Computed values

With PBEsol, we obtain for a single Ni adatom at a square-microfacet (A-type) step on the Rh(111) surface (remark: the same calculation in r2SCAN+rVV10 missed its lab check on barriers) an upper-terrace diffusion barrier (hopping) of 0.149 eV, an Ea for hopping along the step foot of 0.671 eV, a downhill hopping barrier across the step, from the upper edge of 0.553 eV, an Ehrlich–Schwöbel barrier via hopping (saddle-point energy at the step minus that on the terrace) of 0.448 eV, a step-descent barrier by exchange, from the upper step edge of 0.624 eV and an Ehrlich-Schwoebel (ES) barrier, exchange mechanism, as descent saddle minus terrace saddle of 0.519 eV. Calculations on the reaction N-SiH2(NHtBu)* + H → N-SiH(NHtBu)* + H2 (hydrogen abstraction by a radical; following N-H* + SiH2(NHtBu)2 → N-SiH2(NHtBu)* + tBuNH2; the grafted Si is bonded to one NH of the surface) on β-Si3N4(0001) with 6.0 NH2 and 6.0 NH per nm² (1.50 nm² cell) with HSE06-D3(BJ)//r²SCAN+rVV10 with a ωB97M-V cluster correction (remark: not checked against measurements; no other adsorption site was searched) yield an initial-state adsorption energy ΔE_ads (negative if energetically favourable) of -0.04 eV. Calculations on the Ge-Ge bond of GeH2(OH)-GeH3, a cluster model of Ge, cleaved in water by acid hydrolysis with H3O⁺ (3 further explicit waters, etchant at 1 mol/L, direct path with no adduct) with r²SCAN-D4/SMD//B3LYP-D4 (remark: this method missed its lab check; probably too high, as the hydronium must stay beside the bond) yield a ΔGRC relative to isolated reactants (T = 25 °C) of 18.9 kJ/mol, a TS ΔG relative to infinitely separated reactants, Ge-O bond formation, Ge-Ge bond cleavage and H transfer, 25 °C of 173.4 kJ/mol and a free energy of the product complex with respect to the isolated reactants at 25 °C of 20.2 kJ/mol. With ωB97M-V with measured sublimation enthalpies and rev-vdW-DF2's formation energy of the solid, we obtain for the reaction 5 Mo(C6H6)2(g) + 6 SiH3Cl(g) → Mo5Si3(s) + 10 C6H6(g) + 3 SiCl2(g) + 9 H2(g) (remark: this method missed its lab check) a change in enthalpy on reaction, ΔH, at 298 K of -10.19 eV. With rev-vdW-DF2, we obtain for atomic Ta coadsorbed with a pre-existing F adlayer (8.6 atoms nm⁻²) on Al-terminated Al3Ta(110) (1.4 nm² cell) (remark: the surface itself rearranges) a net Bader charge of the adsorbate of 0.67 e, a change in surface work function after adsorption of -0.40 eV and a highest harmonic wavenumber of the adsorbate of 177 cm-1. With transition-state theory on ωB97M-V//r²SCAN+rVV10 with a CCSD(T) cluster correction, we obtain for the ligand transfer F* + CH3COOH → CH3COO* + HF, which hands CH3COO to a top Si atom (originally bonded to 3 O and 1 F) on α-cristobalite SiO2(101) with an F coverage of 4.9 nm⁻² (1.63 nm² cell) (remark: r2SCAN+rVV10 missed its lab check on barriers) a log10 of the reaction rate per free site (s⁻¹) from the gas at 1 Torr and 150 °C of -7.2, a log10 of the reaction rate per free site (s⁻¹) from the gas at 1 Torr and 250 °C of -5.8, a log10 of the reaction rate per free site (s⁻¹) from the gas at 1 Torr and 350 °C of -4.8, a lg(k/s⁻¹) at 150 °C, reactant already adsorbed of -1.2, a lg(k/s⁻¹) at 250 °C, reactant already adsorbed of 1.2 and a lg(k/s⁻¹) at 350 °C, reactant already adsorbed of 2.9. Calculations on an O atom (neighbours Ga at 1.89 Å (which has 5 O), Zn at 1.97 Å (4 O), In at 2.04 Å (5 O)) in low-density amorphous InGaZnO4 (4.75 g/cm³) (defect-free, quenched sample 7, 1 eV broadening, energy scale calibrated to ZnO's measured peak) with LAK with a full core hole on r²SCAN geometries (remark: not checked against measurements; a learned potential made the glass) yield an O K-edge absorption cross section at the 1st of 5 peaks of 0.83 Mb, an O K-edge XAS intensity at the top of peak 2 of 5 (as a cross section) of 0.85 Mb, a peak absorption cross section σ_peak at the oxygen K edge (3rd peak out of 5) of 0.80 Mb, an O K-edge absorption cross section at the 4th of 5 peaks of 0.42 Mb and an O K-edge absorption cross section at the 5th of 5 peaks of 0.52 Mb. Calculations on the fifth transition state in the aqueous cleavage of the Si-N bond of Si(NH2)2(OH)-NHSiH3 (a cluster model of silicon nitride) by HF (2 further explicit waters, etchant at 1 mol/L, associative path; at this point: H transfer) with ωB97M-V/SMD//B3LYP-D4 yield a WBI of the Si–N bond to the leaving group of 0.50, an IAO-derived charge of the silicon center of 1.81 e and an IAO atomic charge on the departing N atom of -1.01 e. With r2SCAN, we obtain for an In atom (bonded to 6 O; 3.91 Å from the defect) at an O vacancy (charge 0; the missing O was bonded to 3 In; nearest metals In at 1.8 Å, In at 1.9 Å, In at 2.4 Å, Zn at 3.0 Å and In at 3.8 Å) in amorphous In-Zn-O with In:Zn = 5:1 (remark: such values missed their lab check, which had only other elements; a learned potential made the glass) a ¹¹⁵In NMR quadrupolar coupling parameter C_Q of 323 MHz and a quadrupole asymmetry parameter η of 0.55. Calculations on a substitutional nitrogen atom complexed with a substitutional beryllium atom in cubic diamond (C) (charge -1, atom: Be with 3 C at 1.64 Å and 1 N at 1.65 Å, part of the defect) with PBEsol ΔSCF on r²SCAN geometries (remark: such values missed their lab check, which had only other elements; one k-point can split like atoms by about 0.3 eV) yield a Be 1s BE shift referenced to the beryllium-on-carbon defect with charge -2 of 1.93 eV. With one-shot HSE06 on r²SCAN+rVV10 orbitals and geometries, we obtain for a free-standing HfO2 slab (parent phase: polar orthorhombic Pca21, orientation: (111), cation layers: 6) (polar axis c, with 1 × (OH⁻ added on the positive face and H⁺ added on the negative face), doped with 2 Gd for Hf and 1 O vacancy per 45 Å² cell, dopants in the outermost cation layer at the polarization's positive face) (remark: not checked against measurements; includes a lasting rearrangement of the host) a dopant solution energy (bixbyite Gd2O3 consumed, monoclinic HfO2 formed) of -1.004 eV per Gd. With RPBE on r²SCAN geometries, we obtain for an extra Zr atom in amorphous W2C (relaxed from the largest voids, mean over sites) (remark: the same calculation in r2SCAN missed its lab check; a learned potential made the glass; a lower path may be missing; an estimate, as the glass settled further at some sites; other atoms move most in some hops; single hops understate the barrier to diffusion) a solution energy at the saddle point of the lowest-barrier hop, relative to bulk Zr of 2.61 eV. With optB88-vdW//rev-vdW-DF2, we obtain for the reaction AlCl2F* → AlClF* + Cl* on Al-terminated D023-ZrAl3(110) (remark: this method puts whole depositions too far uphill) a ΔE of reaction with adsorbates at infinite separation of 0.09 eV. With r2SCAN, we obtain for nitrogen substituting for oxygen complexed with magnesium substituting for scandium in C-type O3Sc2 (charge 0, C1 symmetry, atom: the defect's Mg, with 5 O as neighbours) an on-site force constant along the stiffest axis (all other atoms fixed) of 12.4 eV/Å², a second-largest eigenvalue of the single-atom Hessian (all other atoms frozen) of 10.1 eV/Å² and a lowest eigenvalue of the single-atom Hessian (all other atoms frozen) of 7.97 eV/Å². Calculations on an In atom (with a share of the trapped electrons; neighbours O at 2.19, 2.21, 2.26, 2.29 and 2.44 Å; nearest metal Ga at 2.58 Å; 2.74 Å from the defect) at interstitial H (charge -1; as a hydroxyl; nearest metals Ga at 2.4 Å, In at 2.7 Å, Ga at 2.8 Å, Ga at 3.1 Å and Ga at 3.2 Å) in amorphous In-Ga-O with In:Ga = 1:2 with r2SCAN (remark: not checked against measurements; a learned potential made the glass; metals trap two of the electrons, and in HSE06 such forms are almost never as stable as charge +1; includes a lasting rearrangement of the glass; without the cell's charged background, about 0.2 eV higher per unit of positive charge; with the core hole its sign may differ) yield an In 1s binding energy shift without final-state effects, relative to the In average in the defect-free film of 0.05 eV and an initial-state contribution to the In 1s binding energy shift, referenced to the same atom with no defect present of 0.31 eV. With HSE06, we obtain for an oxygen divacancy in theta-Al2O3 (#12) (charge +1, spin 1/2, on the O site with 3 Al at a mean 1.83 Å and the O site with 3 Al at a mean 1.79 Å, about C1 symmetry, nucleus: Al with 5 O at 1.84 to 1.98 Å, 3.32 Å from the atom with the most spin) (remark: this charge is never the stable one; the isotropic part lacks core polarization) a ²⁷Al principal hyperfine constant Aii (smallest in magnitude) of 69.2 MHz, an intermediate-magnitude principal value of the ²⁷Al hyperfine tensor of 69.4 MHz and a largest-magnitude principal value of the ²⁷Al hyperfine tensor of 92.0 MHz. Calculations on an F atom (bonded to C; F-C 1.38 Å; one of 2 alike) of intact adsorbed hexafluorobutadiene on pristine Ru(0001) (coverage 0.99 per nm²) with RPBE ΔSCF on r²SCAN+rVV10 geometries (remark: not checked against measurements) yield a ΔEB(F 1s) + Φ(adsorbate-free surface), relative to the average over 2 F bonded to C in gaseous C4F6 of -4.15 eV. With HSE06, we obtain for a hydrogen interstitial complexed with germanium substituting for yttrium in cubic O3Y2 (charge -1, spin 1/2, on the Y site with 6 O at a mean 2.28 Å, about C1 symmetry, nucleus: Ge with 2 O at 1.92 to 1.93 Å, part of the defect and with the most spin) (remark: this charge is never the stable one) a nuclear quadrupole coupling constant CQ of ⁷³Ge of 56.2 MHz, a η of 0.49, an integrated spin magnetization in the atom's Voronoi volume of 0.452 electrons, a site-projected net spin of p character (PAW sphere) of 0.270 electrons and a d-orbital spin population in the atom's PAW sphere of 0.003 electrons. With optB88-vdW on rev-vdW-DF2 geometries, we obtain for an ordered monolayer of the thiol C7H8S (R-SH → RS* + ½ H2, R = benzyl) on pristine (110) face of NiAl (remark: this kind of calculation missed its lab check) a more stable of the coverages 3.46 and 4.33 by energy per molecule of 4.33 molecules/nm². With r²SCAN+rVV10, we obtain for the band of the Ir-C stretch of CH3 bonded to Ir (one mode per cell) at the reacting site before the step Me* + H* → CH4 (earlier: CH4 dissociates at a bond to H) on bare Ir(111) (1.0 nm² cell) an avg. bond length (stretching bonds) of 2.117 angstrom and a Cartesian IFC between the bonded atoms in the bond direction of 7.7 eV/Å². Calculations on a short-circuited TaN(111)/Hf0.5Zr0.5O2(001)/TaN(111) capacitor with a polar Pca2_1 film and Ta-terminated electrodes (8 cation planes thick, ordered alloy, rock-salt TaN strained to fit the film, abrupt single-domain model, polarization counted from cubic fluorite, with 1/2 O added for each outermost cation at its top interface, polarized toward the top interface) with LDA on r²SCAN+rVV10 geometries (remark: not checked against measurements; an electrode reconstructed) yield an internal electric field along the film normal (positive along the polarization) of 0.6 MV/cm. Calculations on the reaction N2H4 → NHNH2* + H* (dissociative adsorption) on bare GaAs film surface, (110) orientation (1.35 nm² cell) with transition-state theory on r²SCAN+rVV10 (remark: this method missed its lab check on barriers) yield a log10 of the reaction rate per free site in s⁻¹ from the gas at 1 Torr and 400 °C of -1.4, a common logarithm of the rate constant in s⁻¹ for the adsorbed reactant to cross the barrier at 100 °C of -10.4, a common logarithm of the rate constant in s⁻¹ for the adsorbed reactant to cross the barrier at 200 °C of -5.7, a common logarithm of the rate constant in s⁻¹ for the adsorbed reactant to cross the barrier at 300 °C of -2.6 and a common logarithm of the rate constant in s⁻¹ for the adsorbed reactant to cross the barrier at 400 °C of -0.5. With r2SCAN, we obtain for gallium on the aluminum sublattice at the Sb-core 30° Shockley partial dislocation in AlSb (#216) (Burgers vector 1/6⟨112⟩, line along ⟨110⟩, glide plane (111), core structure: glide set, with its core atoms paired along the line, one defect per 17.5 Å of line) (remark: this method missed its lab check in Si) an Eb to the dislocation (Eb > 0 attractive), EF − E_VBM = 0.14 eV of 0.03 eV and an Eb to the dislocation (Eb > 0 attractive), EF − E_VBM = 0.78 eV of 0.03 eV. With r2SCAN, we obtain for 3C-SiC:O (F-43m, [O] = 3.0×10²¹ cm⁻³, 6.25% of Si sites) (periodic array of neutral dopants, at the undoped r2SCAN lattice, site symmetry mm2) (remark: not checked against measurements) a mean bond distance between the oxygen atom and its first neighbours of 2.006 angstrom, a shortest bond length around O of 1.557 angstrom, a maximum O–ligand bond length of 2.455 angstrom, a shift of O away from its nominal lattice site of 0.47 angstrom, a total spin moment per impurity of 2 Bohr magnetons and an average first-shell distance around the replaced atom in the undoped lattice of 1.887 angstrom.